Calculated properties

At the r²SCAN level, oxygen-site carbon (C_O) (5-fold site) in güggenite (MgCu₂O₃) (8.33% C-doped) shows a N(E) within ~0.4 eV of EF of 0.291 states/eV per atom. At the HSE06 level, the thorium copper phosphide ThCu₂P₂ [P3̄m1] shows a computed min. direct gap of 1.104 eV. According to r2SCAN+SOC, aluminum-site silicon (Si_Al) in Ti-Ir-Ni-Al compound Ti₃Ir₂NiAl₃ [P6̄2m] (1-in-9 replacement) has a N(E) within ~0.4 eV of EF of 0.359 states/eV per atom. According to PET-MAD-S 1.6 (machine-learned potential), zinc-site cadmium (Cd_Zn) in Ag-Zn-Ga compound AgZnGa [I4mm] (1-in-9 replacement) has a substitutional energy of 0.18 eV. At the PBEsol level, neutral interstitial hydrogen (Hᵢ) in Au-Zn-In compound Au₁₄ZnIn [P4/mmm] (32 atoms per supercell, pure elements as reference) shows an E_f of 0.70 eV. At the PBEsol level, a neutral cobalt-on-zinc antisite (Co_Zn) (site 2 of 3) in Mg-Co-Zn compound MgCo₆Zn₆ [Immm] (26 atoms per supercell, pure elements as reference) shows an E_f of 0.69 eV. At the optB88-vdW level, the W-Ru-Ni compound W₂Ru₃Ni [P1] shows a computed band-gap energy of 0.00 eV. According to r2SCAN+D3(BJ)-ATM, ordered Cd₀.₅Zn₀.₅S [Pmc2₁] has an average volume per atom of 22.1 A^3/atom. At the HSE06 level, the (110) surface plane of yttrium copper oxide Y₃CuO₆ [P1̄] (5.8 Å thick film) shows an ionization potential of 6.59 eV. At the MS1 level, titanium-site lutetium (Lu_Ti) (11-fold site) in Ti-Sn compound Ti₂Sn [P6₃/mmc] (1-in-24 replacement) (remark: doubtful: it includes the strain energy of another functional's geometry) shows a substitutional energy of 0.52 eV. According to AM05, nickel-site lithium (Li_Ni) in L12 trinickel silicide (1-in-24 replacement) has a N(E) within ~0.4 eV of EF of 0.536 states/eV per atom. At the r²SCAN level, a neutral selenium-on-sulfur antisite (Se_S) (site 2 of 4) in HgZn₃S₂Se₂ [P3m1] (supercell of 48 atoms) shows an average outward displacement of the defect's nearest neighbors of 0.089 Å and a maximum host-atom displacement Δr_max of 0.095 Å. At the SCAN+rVV10 level, neutral interstitial hydrogen (Hᵢ) in 6R-calcium disilicide (supercell of 24 atoms) (remark: doubtful) shows a N(E) within ~0.4 eV of EF of 0.228 states/eV per atom. At the HSE06+D3(BJ) level, a 2D form of CrTe₂I [C2/m] (1 layer thick) shows a computed band-gap energy of 1.39 eV. According to PBEsol, the (11-20) surface of Ca2LaN2 [R-3m] (3.7 Å film) has a surface energy per unit area of 0.59 J/m². At the SOGGA level, a neutral aluminum-on-antimony antisite (Al_Sb) (site 1 of 4) in Ga₄AlAsSb₄ [Imm2] (supercell of 30 atoms) (remark: doubtful) shows a total magnetization of the cell of 0.212 μ_B and a maximum local spin moment of 0.015 μ_B. At the r²SCAN level, a neutral Cd vacancy (next to 4 Se) in Cd5S2Se3 [I-4m2] (30-atom cell, from the pure elements) shows an E_f of 4.03 eV. At the rVV10 level, a sheet of ScBi2SbTe6 [Pm] (2 layers) (remark: doubtful) shows a CBM effective mass of 0.19 mₑ. According to HSE06, In2AlAs3 [C2] has an a of 13.32 Å, a lattice parameter b of 5.958 Å, a unit-cell edge length c of 8.429 Å, a density of 5.037 g/cm3, an avg. NN distance rNN of 2.526 Å and a ∠(a, c) of the conventional cell of 108.5 deg. According to r²SCAN, the (100) surface plane of Ca-La-Ru compound CaLa₂Ru [C2/m] (18.8 Å thick film) has an avg. NN distance rNN of 2.885 Å, a vertical distance between the film's topmost and bottommost nuclei of 16.97 Å and a minimum interatomic distance of 2.627 Å. According to HSE06, selenium-site antimony (Sb_Se) in spinel magnesium indium selenide (3.12% Sb-doped) (remark: doubtful: this method may have relaxed the cell to another structure than the given one) has a computed widest gap in the density of states around EF of 0.593 eV and a computed ε(lowest unoccupied) − ε(highest occupied) of 0.593 eV. According to r²SCAN, AlB₄N₄P [Cm] has an average bond length from B to its 3 closest atoms of 1.646 Å and an average bond length from Al to its 3 closest atoms of 1.850 Å. At the HSE06 level, a neutral vacancy on the antimony sublattice (V_Sb) in a sheet of InSbSe₃ (supercell of 20 atoms) (remark: doubtful) shows an electron work function of 5.98 eV. According to r2SCAN+rVV10, a neutral aluminum-on-antimony antisite (Al_Sb) (next to 2 Ga and 2 In) in indium gallium aluminum antimonide InGa₂AlSb₄ [P4̄m2] (32 atoms per supercell, pure elements as reference) has an E_f of 1.66 eV.